First-principles data

According to DFT (PBEsol), In1 K1 S1 (space group P2_1/m, #11) has a formation energy from the elements of -0.72 eV/atom.
According to DFT (PBEsol), Ba1 Ca1 Pt1 Sr2 (space group P4/mmm, #123) has a formation energy from the elements of -0.38 eV/atom.